Calculated properties

At the optB86b-vdW level, MgCd4Se5 (I-4m2) shows a hole mass (harmonic mean over directions) of 0.222 m_e.